First-principles data

compound	case	functional	remark	result
underdense amorphous InGaZnO$_4$ of density 5.24 g/cm³	O atom (neighbours Zn at 1.96 Å (which has 4 O), Zn at 1.98 Å (4 O), In at 2.19 Å (6 O), In at 2.22 Å (4 O); 2.51 Å from the defect) at an O vacancy (charge 0; the missing O was bonded to 2 In and 1 Zn; nearest metals In at 1.6 Å, In at 1.7 Å, Zn at 2.2 Å, Ga at 3.2 Å and Zn at 3.3 Å), broadening of 1 eV, energy axis shifted so the ZnO peak matches experiment	r2SCAN with a full core hole	such values missed their lab check; a learned potential made the glass	X-ray absorption onset E$_{onset}$ at the O K edge (0.25 Mb criterion) 531.72 eV; centroid energy of the O K-edge absorption spectrum between 528 and 548 eV 538.35 eV; oxygen K-edge absorption peak energy (1st of 2 peaks) 533.4 eV; energy position of oxygen K-edge XANES peak 2 of 2 538.2 eV
amorphous In-Ga oxide (In:Ga = 1:1)	O atom (neighbours Ga at 1.93 Å (which has 5 O), In at 2.02 Å (5 O), In at 2.13 Å (6 O)), defect-free, quenched sample 3, 1 eV broadening, energy scale calibrated to ZnO's measured peak	LAK with a full core hole on r2SCAN geometries	such values missed their lab check; a learned potential made the glass	X-ray absorption onset E$_{onset}$ at the O K edge (0.25 Mb criterion) 531.35 eV; centroid energy of the O K-edge absorption spectrum between 528 and 548 eV 538.52 eV; oxygen K-edge absorption peak energy (1st of 4 peaks) 533.0 eV; energy position of oxygen K-edge XANES peak 2 of 4 535.5 eV; E$_{peak}$ (O K-edge absorption, peak 3 of 4) 539.6 eV; X-ray absorption peak energy E$_p$ (O K edge, 4th of 4 peaks) 543.7 eV
amorphous oxide with a metal composition of In:Ga:Zn = 1:1:2	O atom (neighbours Ga at 1.80 Å (which has 4 O), Zn at 1.92 Å (4 O), In at 2.08 Å (5 O)), quenched sample no. 2, free of defects, convolved with a 1 eV broadening function, energies calibrated on the observed peak of ZnO	r2SCAN with half a core hole	such values missed their lab check; a learned potential made the glass	X-ray absorption onset E$_{onset}$ at the O K edge (0.25 Mb criterion) 532.10 eV; centroid energy of the O K-edge absorption spectrum between 528 and 548 eV 538.86 eV; position of the only O K-edge absorption peak 537.2 eV
amorphous oxide with a metal composition of In:Ga:Zn = 5:1:6	O atom (neighbours Zn at 1.91 Å (which has 4 O), In at 2.06 Å (5 O), In at 2.20 Å (6 O), Zn at 2.26 Å (5 O)), quenched sample no. 2, free of defects, convolved with a 1 eV broadening function, energies calibrated on the observed peak of ZnO	r2SCAN with half a core hole	such values missed their lab check; a learned potential made the glass	X-ray absorption onset E$_{onset}$ at the O K edge (0.25 Mb criterion) 531.03 eV; centroid energy of the O K-edge absorption spectrum between 528 and 548 eV 538.72 eV; oxygen K-edge absorption peak energy (1st of 4 peaks) 534.6 eV; energy position of oxygen K-edge XANES peak 2 of 4 537.6 eV; E$_{peak}$ (O K-edge absorption, peak 3 of 4) 540.7 eV; X-ray absorption peak energy E$_p$ (O K edge, 4th of 4 peaks) 543.7 eV
amorphous oxide with a metal composition of In:Ga:Zn = 1:3:2	O atom (neighbours Ga at 1.86 Å (which has 4 O), Zn at 2.09 Å (4 O), In at 2.13 Å (5 O), In at 2.39 Å (6 O)), quenched sample no. 2, free of defects, convolved with a 1 eV broadening function, energies calibrated on the observed peak of ZnO	LAK with a full core hole on r2SCAN geometries	such values missed their lab check; a learned potential made the glass	X-ray absorption onset E$_{onset}$ at the O K edge (0.25 Mb criterion) 532.18 eV; centroid energy of the O K-edge absorption spectrum between 528 and 548 eV 538.40 eV; oxygen K-edge absorption peak energy (1st of 2 peaks) 534.2 eV; energy position of oxygen K-edge XANES peak 2 of 2 536.1 eV
amorphous In-Ga-Zn oxide (In:Ga:Zn = 5:1:3)	O atom (neighbours Ga at 1.93 Å (which has 5 O), Zn at 2.04 Å (4 O), Zn at 2.08 Å (5 O), In at 2.21 Å (6 O)), defect-free, quenched sample 3, 1 eV broadening, energy scale calibrated to ZnO's measured peak	r2SCAN with half a core hole	such values missed their lab check; a learned potential made the glass	X-ray absorption onset E$_{onset}$ at the O K edge (0.25 Mb criterion) 531.58 eV; centroid energy of the O K-edge absorption spectrum between 528 and 548 eV 539.02 eV; oxygen K-edge absorption peak energy (1st of 3 peaks) 533.9 eV; energy position of oxygen K-edge XANES peak 2 of 3 536.9 eV; E$_{peak}$ (O K-edge absorption, peak 3 of 3) 541.4 eV
amorphous In-Zn oxide (In:Zn = 1:1)	O atom (neighbours Zn at 1.96 Å (which has 5 O), Zn at 1.97 Å (4 O), Zn at 2.04 Å (4 O), In at 2.17 Å (6 O)), defect-free, quenched sample 2, 1 eV broadening, energy scale calibrated to ZnO's measured peak	LAK with a full core hole on r2SCAN geometries	such values missed their lab check; a learned potential made the glass	X-ray absorption onset E$_{onset}$ at the O K edge (0.25 Mb criterion) 531.95 eV; centroid energy of the O K-edge absorption spectrum between 528 and 548 eV 538.58 eV; oxygen K-edge absorption peak energy (1st of 3 peaks) 534.7 eV; energy position of oxygen K-edge XANES peak 2 of 3 538.9 eV; E$_{peak}$ (O K-edge absorption, peak 3 of 3) 545.5 eV
amorphous In-Ga-Zn oxide (In:Ga:Zn = 10:1:1)	O atom (neighbours In at 2.09 Å (which has 5 O), In at 2.13 Å (4 O), Zn at 2.17 Å (4 O), In at 2.39 Å (5 O); 1.39 Å from the defect) at an O vacancy (charge +2; the missing O was bonded to 4 In; nearest metals In at 2.1 Å, In at 2.4 Å, In at 2.6 Å, In at 2.6 Å and Zn at 3.4 Å), 1 eV broadening, energy scale calibrated to ZnO's measured peak	r2SCAN with a full core hole	such values missed their lab check; a learned potential made the glass	X-ray absorption onset E$_{onset}$ at the O K edge (0.25 Mb criterion) 531.64 eV; centroid energy of the O K-edge absorption spectrum between 528 and 548 eV 537.94 eV; oxygen K-edge absorption peak energy (1st of 3 peaks) 533.0 eV; energy position of oxygen K-edge XANES peak 2 of 3 537.6 eV; E$_{peak}$ (O K-edge absorption, peak 3 of 3) 542.6 eV
amorphous In-Ga-Zn oxide (In:Ga:Zn = 2:1:2)	O atom (of those within 4 Å) whose 1s level changes most at an O vacancy (charge +2)	LAK with a full core hole on r2SCAN geometries	such values missed their lab check; a learned potential made the glass; some sites include a lasting rearrangement of the glass	site-averaged O K-edge XANES onset energy (16 sites, 0.25 Mb cross-section criterion, 1 eV broadening, energy scale aligned with the measured ZnO peak) 531.49 eV; oxygen K-edge X-ray absorption threshold, lowest of 16 sites, taken where the cross section reaches 0.25 Mb with 1 eV broadening and calibration against the measured peak of ZnO 529.94 eV; highest site-resolved O K-edge NEXAFS onset (16 sites, threshold of 0.25 Mb, spectra broadened by 1 eV and calibrated to the experimental peak of ZnO) 532.24 eV; 1σ dispersion in the onset position of the oxygen K absorption edge over 16 sites 0.57 eV; 16-site mean of the normalised first moment M$_1$/M$_0$ of the O K-edge XAS (528–548 eV integration window, 1 eV broadening, calibrated against the measured ZnO peak) 538.36 eV; O K-edge absorption centroid (528–548 eV, 1 eV broadening, calibrated to the measured ZnO peak, minimum over 16 sites) 538.02 eV
amorphous In-Ga oxide (In:Ga = 3:1)	mean spectrum of 8 random O atoms, defect-free, quenched sample 2, 1 eV broadening, energy scale calibrated to ZnO's measured peak	r2SCAN with half a core hole	such values missed their lab check; a learned potential made the glass	X-ray absorption onset E$_{onset}$ at the O K edge (0.25 Mb criterion) 531.56 eV; centroid energy of the O K-edge absorption spectrum between 528 and 548 eV 538.44 eV; oxygen K-edge absorption peak energy (1st of 2 peaks) 533.6 eV; energy position of oxygen K-edge XANES peak 2 of 2 537.4 eV
amorphous Ga$_2$O$_3$	O atom (neighbours Ga at 1.82 Å (which has 5 O), Ga at 1.91 Å (5 O), Ga at 2.20 Å (6 O)), defect-free, quenched sample 4, rearranged to a lower-energy structure, broadened by 1 eV, energy axis aligned to the experimental ZnO peak	LAK with a full core hole on r2SCAN geometries	such values missed their lab check; a learned potential made the glass	X-ray absorption onset E$_{onset}$ at the O K edge (0.25 Mb criterion) 532.12 eV; centroid energy of the O K-edge absorption spectrum between 528 and 548 eV 538.51 eV; oxygen K-edge absorption peak energy (1st of 2 peaks) 533.9 eV; energy position of oxygen K-edge XANES peak 2 of 2 539.4 eV
amorphous oxide with a metal composition of In:Ga:Zn = 1:3:6	O atom (of a hydroxyl; neighbours Zn at 2.00 Å (which has 4 O), Zn at 2.12 Å (5 O), Zn at 2.19 Å (5 O); H at 0.990 Å; 0.99 Å from the defect) at interstitial H (charge +1; as a hydroxyl; nearest metals Zn at 2.4 Å, Zn at 2.5 Å, Zn at 2.6 Å, Zn at 2.8 Å and Zn at 2.9 Å), broadening of 1 eV, energy axis shifted so the ZnO peak matches experiment	r2SCAN with a full core hole	such values missed their lab check; a learned potential made the glass; includes a lasting rearrangement of the glass	X-ray absorption onset E$_{onset}$ at the O K edge (0.25 Mb criterion) 533.56 eV; centroid energy of the O K-edge absorption spectrum between 528 and 548 eV 539.26 eV; oxygen K-edge absorption peak energy (1st of 2 peaks) 535.4 eV; energy position of oxygen K-edge XANES peak 2 of 2 537.7 eV
amorphous oxide with a metal composition of In:Ga:Zn = 3:1:1	O atom (neighbours Zn at 1.99 Å (which has 4 O), In at 2.07 Å (5 O), In at 2.09 Å (5 O)), quenched sample no. 2, free of defects, convolved with a 1 eV broadening function, energies calibrated on the observed peak of ZnO	LAK with a full core hole on r2SCAN geometries	such values missed their lab check; a learned potential made the glass	X-ray absorption onset E$_{onset}$ at the O K edge (0.25 Mb criterion) 530.85 eV; centroid energy of the O K-edge absorption spectrum between 528 and 548 eV 538.50 eV; oxygen K-edge absorption peak energy (1st of 4 peaks) 533.1 eV; energy position of oxygen K-edge XANES peak 2 of 4 537.4 eV; E$_{peak}$ (O K-edge absorption, peak 3 of 4) 539.0 eV; X-ray absorption peak energy E$_p$ (O K edge, 4th of 4 peaks) 543.5 eV
amorphous oxide with a metal composition of In:Ga:Zn = 3:1:2	O atom (neighbours Zn at 1.96 Å (which has 4 O), Zn at 2.06 Å (4 O), In at 2.11 Å (6 O), In at 2.13 Å (5 O)), quenched sample no. 4, free of defects, convolved with a 1 eV broadening function, energies calibrated on the observed peak of ZnO	LAK with a full core hole on r2SCAN geometries	such values missed their lab check; a learned potential made the glass	X-ray absorption onset E$_{onset}$ at the O K edge (0.25 Mb criterion) 531.99 eV; centroid energy of the O K-edge absorption spectrum between 528 and 548 eV 538.71 eV; oxygen K-edge absorption peak energy (1st of 3 peaks) 534.0 eV; energy position of oxygen K-edge XANES peak 2 of 3 539.7 eV; E$_{peak}$ (O K-edge absorption, peak 3 of 3) 545.6 eV
amorphous In-Zn oxide (In:Zn = 1:3)	O atom (neighbours Zn at 1.94 Å (which has 4 O), Zn at 1.96 Å (4 O), Zn at 1.99 Å (5 O), Zn at 2.32 Å (5 O)), defect-free, quenched sample 4, 1 eV broadening, energy scale calibrated to ZnO's measured peak	r2SCAN with half a core hole	such values missed their lab check; a learned potential made the glass	X-ray absorption onset E$_{onset}$ at the O K edge (0.25 Mb criterion) 531.56 eV; centroid energy of the O K-edge absorption spectrum between 528 and 548 eV 538.72 eV; oxygen K-edge absorption peak energy (1st of 2 peaks) 534.5 eV; energy position of oxygen K-edge XANES peak 2 of 2 542.9 eV
amorphous In$_2$O$_3$	O atom (neighbours In at 2.07 Å (which has 4 O), In at 2.11 Å (5 O), In at 2.16 Å (6 O); 2.58 Å from the defect) at an O vacancy (charge 0; the missing O was bonded to 3 In; nearest metals In at 1.7 Å, In at 2.1 Å, In at 2.3 Å, In at 3.3 Å and In at 4.0 Å), broadening of 1 eV, energy axis shifted so the ZnO peak matches experiment	r2SCAN with a full core hole	such values missed their lab check; a learned potential made the glass; the structure isn't a minimum in HSE06; it may ionize in a larger cell	X-ray absorption onset E$_{onset}$ at the O K edge (0.25 Mb criterion) 530.91 eV; centroid energy of the O K-edge absorption spectrum between 528 and 548 eV 538.04 eV; oxygen K-edge absorption peak energy (1st of 2 peaks) 532.7 eV; energy position of oxygen K-edge XANES peak 2 of 2 537.8 eV